Computed values

a collision-limit estimate on ωB97M-V//PBE0-D3(BJ) run on gas-phase reaction CrCp(CO)2(NO) → CrCp(CO)2 + NO (remark: not checked against measurements; unsure, as CCSD(T) disagrees) finished: upper-bound log10 k(p→∞) at 200 °C, with k in s⁻¹ = -3.0, upper-bound log10 k(p→∞) at 300 °C, with k in s⁻¹ = 1.0, upper-bound log10 k(p→∞) at 400 °C, with k in s⁻¹ = 3.7
a collision-limit estimate on ωB97M-V//PBE0-D3(BJ) run on gas-phase reaction Mg(nacnac)2 → Mg(nacnac) + nacnac, nacnac: N,N'-dimethyl-2,4-pentanediiminato (remark: not checked against measurements) finished: upper-bound log10 k(p→∞) at 200 °C, with k in s⁻¹ = -30.8, upper-bound log10 k(p→∞) at 300 °C, with k in s⁻¹ = -21.7, upper-bound log10 k(p→∞) at 400 °C, with k in s⁻¹ = -15.3
a collision-limit estimate on r2SCAN-D4//PBE0-D3(BJ) run on gas-phase reaction Ru(PF3)4 → Ru(PF3)3 + PF3 (remark: not checked against measurements; a ground state's spin is unsure) finished: upper-bound log10 k(p→∞) at 200 °C, with k in s⁻¹ = -1.6, upper-bound log10 k(p→∞) at 300 °C, with k in s⁻¹ = 2.0, upper-bound log10 k(p→∞) at 400 °C, with k in s⁻¹ = 4.6
a collision-limit estimate on ωB97M(2)//PBE0-D3(BJ) run on gas-phase reaction NbF4(NEt2) → NbF4 + NEt2 (remark: not checked against measurements) finished: upper-bound log10 k(p→∞) at 200 °C, with k in s⁻¹ = -14.3, upper-bound log10 k(p→∞) at 300 °C, with k in s⁻¹ = -8.3, upper-bound log10 k(p→∞) at 400 °C, with k in s⁻¹ = -4.1
a collision-limit estimate on PBE0-D3(BJ) run on gas-phase reaction [Hf(OEt)4]2 → 2 Hf(OEt)4 (remark: not checked against measurements) finished: upper-bound log10 k(p→∞) at 200 °C, with k in s⁻¹ = 7.6, upper-bound log10 k(p→∞) at 300 °C, with k in s⁻¹ = 10.5, upper-bound log10 k(p→∞) at 400 °C, with k in s⁻¹ = 12.4
a collision-limit estimate on r2SCAN-D4//PBE0-D3(BJ) run on the gas-phase reaction GaMe2(OCH2CF3) → GaMe2 + OCH2CF3 (remark: not checked against measurements) finished: upper-bound log10 k(p→∞) at 200 °C, with k in s⁻¹ = -24.4, upper-bound log10 k(p→∞) at 300 °C, with k in s⁻¹ = -16.6, upper-bound log10 k(p→∞) at 400 °C, with k in s⁻¹ = -11.2
a collision-limit estimate on ωB97M(2)//PBE0-D3(BJ) run on the gas-phase reaction Si(OMe)3(OAc) → Si(OMe)3 + OAc (remark: not checked against measurements) finished: upper-bound log10 k(p→∞) at 200 °C, with k in s⁻¹ = -38.5, upper-bound log10 k(p→∞) at 300 °C, with k in s⁻¹ = -28.3, upper-bound log10 k(p→∞) at 400 °C, with k in s⁻¹ = -21.2
a collision-limit estimate on ωB97M-V//PBE0-D3(BJ) run on gas-phase reaction Cu(OAc) → Cu + OAc (remark: not checked against measurements) finished: upper-bound log10 k(p→∞) at 200 °C, with k in s⁻¹ = -22.3, upper-bound log10 k(p→∞) at 300 °C, with k in s⁻¹ = -15.6, upper-bound log10 k(p→∞) at 400 °C, with k in s⁻¹ = -10.8
a collision-limit estimate on CCSD(T)//PBE0-D3(BJ) run on gas-phase reaction ZnMe(GeH3) → ZnMe + GeH3 (remark: not checked against measurements) finished: upper-bound log10 k(p→∞) at 200 °C, with k in s⁻¹ = -14.9, upper-bound log10 k(p→∞) at 300 °C, with k in s⁻¹ = -9.2, upper-bound log10 k(p→∞) at 400 °C, with k in s⁻¹ = -5.3
a collision-limit estimate on CCSD(T)//PBE0-D3(BJ) run on gas-phase reaction TiCl3(SMe) → TiCl3 + SMe (remark: not checked against measurements) finished: upper-bound log10 k(p→∞) at 200 °C, with k in s⁻¹ = -12.1, upper-bound log10 k(p→∞) at 300 °C, with k in s⁻¹ = -6.9, upper-bound log10 k(p→∞) at 400 °C, with k in s⁻¹ = -3.3
a collision-limit estimate on r2SCAN-D4//PBE0-D3(BJ) run on gas-phase reaction GaH(NMe2)2 → GaH(NMe2) + NMe2 (remark: not checked against measurements) finished: upper-bound log10 k(p→∞) at 200 °C, with k in s⁻¹ = -11.7, upper-bound log10 k(p→∞) at 300 °C, with k in s⁻¹ = -6.2, upper-bound log10 k(p→∞) at 400 °C, with k in s⁻¹ = -2.3
a collision-limit estimate on ωB97M(2)//PBE0-D3(BJ) run on gas-phase reaction InMe2(SH) → InMe2 + SH (remark: not checked against measurements) finished: upper-bound log10 k(p→∞) at 200 °C, with k in s⁻¹ = -19.7, upper-bound log10 k(p→∞) at 300 °C, with k in s⁻¹ = -13.2, upper-bound log10 k(p→∞) at 400 °C, with k in s⁻¹ = -8.7
a collision-limit estimate on PBE0-D3(BJ) run on the gas-phase reaction GaF2 → GaF + F (remark: not checked against measurements) finished: upper-bound log10 k(p→∞) at 200 °C, with k in s⁻¹ = -15.5, upper-bound log10 k(p→∞) at 300 °C, with k in s⁻¹ = -10.1, upper-bound log10 k(p→∞) at 400 °C, with k in s⁻¹ = -6.3
a collision-limit estimate on ωB97M(2)//PBE0-D3(BJ) run on gas-phase reaction CoCl2(NH3) → CoCl2 + NH3 (remark: not checked against measurements) finished: upper-bound log10 k(p→∞) at 200 °C, with k in s⁻¹ = 4.4, upper-bound log10 k(p→∞) at 300 °C, with k in s⁻¹ = 6.4, upper-bound log10 k(p→∞) at 400 °C, with k in s⁻¹ = 7.8
a collision-limit estimate on ωB97M-V//PBE0-D3(BJ) run on gas-phase reaction NiCl2(NMe3) → NiCl2 + NMe3 (remark: not checked against measurements; unsure, as CCSD(T) disagrees) finished: upper-bound log10 k(p→∞) at 200 °C, with k in s⁻¹ = 2.3, upper-bound log10 k(p→∞) at 300 °C, with k in s⁻¹ = 4.9, upper-bound log10 k(p→∞) at 400 °C, with k in s⁻¹ = 6.7
a collision-limit estimate on PBE0-D3(BJ) run on gas-phase reaction SiMe2(OMe)2 → SiMe(OMe)2 + Me (remark: not checked against measurements) finished: upper-bound log10 k(p→∞) at 200 °C, with k in s⁻¹ = -23.7, upper-bound log10 k(p→∞) at 300 °C, with k in s⁻¹ = -16.3, upper-bound log10 k(p→∞) at 400 °C, with k in s⁻¹ = -11.2
a collision-limit estimate on ωB97M-V//PBE0-D3(BJ) run on gas-phase reaction GeI2 → GeI + I (remark: not checked against measurements; spin-orbit coupling is treated only roughly) finished: upper-bound log10 k(p→∞) at 200 °C, with k in s⁻¹ = -10.9, upper-bound log10 k(p→∞) at 300 °C, with k in s⁻¹ = -6.3, upper-bound log10 k(p→∞) at 400 °C, with k in s⁻¹ = -3.0
a collision-limit estimate on ωB97M-V//PBE0-D3(BJ) run on gas-phase reaction V(tBu)Cl3 → VCl3 + tBu (remark: not checked against measurements; unsure, as CCSD(T) disagrees) finished: upper-bound log10 k(p→∞) at 200 °C, with k in s⁻¹ = 3.3, upper-bound log10 k(p→∞) at 300 °C, with k in s⁻¹ = 6.1, upper-bound log10 k(p→∞) at 400 °C, with k in s⁻¹ = 8.1
a collision-limit estimate on PBE0-D3(BJ) run on gas-phase reaction Sr(OH)2 → Sr(OH) + OH (remark: not checked against measurements) finished: upper-bound log10 k(p→∞) at 200 °C, with k in s⁻¹ = -29.0, upper-bound log10 k(p→∞) at 300 °C, with k in s⁻¹ = -21.0, upper-bound log10 k(p→∞) at 400 °C, with k in s⁻¹ = -15.4
a collision-limit estimate on PBE0-D3(BJ) run on gas-phase reaction Bi(OiPr)3 → Bi(OiPr)2 + OiPr (remark: not checked against measurements) finished: upper-bound log10 k(p→∞) at 200 °C, with k in s⁻¹ = -8.7, upper-bound log10 k(p→∞) at 300 °C, with k in s⁻¹ = -3.5, upper-bound log10 k(p→∞) at 400 °C, with k in s⁻¹ = 0.1
a collision-limit estimate on ωB97M-V//PBE0-D3(BJ) run on gas-phase reaction Ru(CO)4(CNMe) → Ru(CO)3(CNMe) + CO, CNMe: methyl isocyanide (remark: not checked against measurements) finished: upper-bound log10 k(p→∞) at 200 °C, with k in s⁻¹ = 4.6, upper-bound log10 k(p→∞) at 300 °C, with k in s⁻¹ = 7.0, upper-bound log10 k(p→∞) at 400 °C, with k in s⁻¹ = 8.7
a collision-limit estimate on ωB97M-V//PBE0-D3(BJ) run on gas-phase reaction InH2Ph → InH2 + Ph (remark: not checked against measurements) finished: upper-bound log10 k(p→∞) at 200 °C, with k in s⁻¹ = -16.7, upper-bound log10 k(p→∞) at 300 °C, with k in s⁻¹ = -10.6, upper-bound log10 k(p→∞) at 400 °C, with k in s⁻¹ = -6.4
a collision-limit estimate on PBE0-D3(BJ) run on the gas-phase reaction Co(iPr-fmd)3 → Co(iPr-fmd)2 + iPr-fmd, iPr-fmd: N,N'-diisopropylformamidinato (remark: not checked against measurements; the functionals disagree widely; at the collision or kT/h limit) finished: upper-bound log10 k(p→∞) at 400 °C, with k in s⁻¹ = 13.1
a collision-limit estimate on r2SCAN-D4//PBE0-D3(BJ) run on gas-phase reaction Si(NHtBu)(OMe)3 → Si(OMe)3 + NHtBu (remark: not checked against measurements) finished: upper-bound log10 k(p→∞) at 200 °C, with k in s⁻¹ = -26.3, upper-bound log10 k(p→∞) at 300 °C, with k in s⁻¹ = -18.1, upper-bound log10 k(p→∞) at 400 °C, with k in s⁻¹ = -12.3
a collision-limit estimate on ωB97M-V//PBE0-D3(BJ) run on gas-phase reaction [CdI2]2 → 2 CdI2 (remark: not checked against measurements) finished: upper-bound log10 k(p→∞) at 200 °C, with k in s⁻¹ = 7.4, upper-bound log10 k(p→∞) at 300 °C, with k in s⁻¹ = 9.0, upper-bound log10 k(p→∞) at 400 °C, with k in s⁻¹ = 10.2
a collision-limit estimate on ωB97M(2)//PBE0-D3(BJ) run on the gas-phase reaction SeMeEt → SeMe + Et (remark: not checked against measurements) finished: upper-bound log10 k(p→∞) at 200 °C, with k in s⁻¹ = -10.1, upper-bound log10 k(p→∞) at 300 °C, with k in s⁻¹ = -5.1, upper-bound log10 k(p→∞) at 400 °C, with k in s⁻¹ = -1.5
a collision-limit estimate on ωB97M-V//PBE0-D3(BJ) run on gas-phase reaction SiCl2(NH2)2 → SiCl2(NH2) + NH2 (remark: not checked against measurements) finished: upper-bound log10 k(p→∞) at 200 °C, with k in s⁻¹ = -33.1, upper-bound log10 k(p→∞) at 300 °C, with k in s⁻¹ = -24.1, upper-bound log10 k(p→∞) at 400 °C, with k in s⁻¹ = -17.7
a collision-limit estimate on r2SCAN-D4//PBE0-D3(BJ) run on gas-phase reaction TaF3Cl2 → TaF3Cl + Cl (remark: not checked against measurements) finished: upper-bound log10 k(p→∞) at 200 °C, with k in s⁻¹ = -28.1, upper-bound log10 k(p→∞) at 300 °C, with k in s⁻¹ = -20.2, upper-bound log10 k(p→∞) at 400 °C, with k in s⁻¹ = -14.5
a collision-limit estimate on ωB97M-V//PBE0-D3(BJ) run on gas-phase reaction SiHMe(OEt)2 → SiMe(OEt)2 + H (remark: not checked against measurements) finished: upper-bound log10 k(p→∞) at 200 °C, with k in s⁻¹ = -27.8, upper-bound log10 k(p→∞) at 300 °C, with k in s⁻¹ = -20.0, upper-bound log10 k(p→∞) at 400 °C, with k in s⁻¹ = -14.5
a collision-limit estimate on ωB97M-V//PBE0-D3(BJ) run on the gas-phase reaction Cu(hfac)(CNMe) → Cu(hfac) + CNMe, CNMe: methyl isocyanide, hfac: hexafluoroacetylacetonato (remark: not checked against measurements) finished: upper-bound log10 k(p→∞) at 200 °C, with k in s⁻¹ = -2.7, upper-bound log10 k(p→∞) at 300 °C, with k in s⁻¹ = 0.8, upper-bound log10 k(p→∞) at 400 °C, with k in s⁻¹ = 3.2
a collision-limit estimate on ωB97M-V//PBE0-D3(BJ) run on gas-phase reaction TeHPh → TeH + Ph (remark: not checked against measurements; spin-orbit coupling is treated only roughly) finished: upper-bound log10 k(p→∞) at 200 °C, with k in s⁻¹ = -11.4, upper-bound log10 k(p→∞) at 300 °C, with k in s⁻¹ = -6.4, upper-bound log10 k(p→∞) at 400 °C, with k in s⁻¹ = -2.9
a collision-limit estimate on r2SCAN-D4//PBE0-D3(BJ) run on gas-phase reaction BF3(OMe2) → BF3 + Me2O (remark: not checked against measurements) finished: upper-bound log10 k(p→∞) at 200 °C, with k in s⁻¹ = 11.3, upper-bound log10 k(p→∞) at 300 °C, with k in s⁻¹ = 12.4